Calculated properties

With r²SCAN, we obtain for amorphous Al45Si35Ti13Ba7 oxide (remark: a learned potential made the glass) an ε(0) of 7.79. With r2SCAN with HSE06's shift, we obtain for a-AlHfLaOxNy (Al:Hf:La = 56:29:15, O:N = 87:13) (remark: a learned potential made the glass) a theoretical Tauc optical gap of 4.81 eV and a n(633 nm) of 1.952. With r2SCAN+rVV10, we obtain for a-Hf0.37Ti0.37Al0.26O1.87 (remark: a learned potential made the glass) a density of 6.139 g/cc, a Young's modulus of 141 GPa, a mean cation coordination number of 5.76, a mean bond distance of 1.989 Å and a formation energy E_f of -3.44 eV/atom. With r2SCAN+rVV10, we obtain for a-As9Ge25Se66 (remark: a learned potential made the glass) a density of 4.214 g/cc, a Young's modulus of 15.2 GPa, an average number of nearest neighbors per atom of 2.59, a mean bond distance of 2.389 Å and a formation energy E_f of -0.160 eV/atom. With r²SCAN, we obtain for a-Ge34Se45Te21 (remark: a learned potential made the glass) an ε(0) of 12.6. Calculations on amorphous Ge26Te59.9Se14.1 with a learned potential yield a density of 5.103 g/cc, a total atom concentration of 28.86 atoms/nm³ and an average number of nearest neighbors per atom of 2.631. Calculations on a-Si–B–H (11 at.% Si, 56 at.% B and 33 at.% H, 1.923 g/cm3) with r2SCAN with HSE06's shift (remark: a learned potential made the glass; this method failed a lab check: refractive index) yield a n(633 nm) of 2.929. Calculations on La/Al-doped SiO2 glass (15 cation % La and 9 cation % Al) with a learned potential yield a density of 2.849 g/cc, a total atom concentration of 66.20 atoms/nm³ and a mean cation coordination number of 4.393.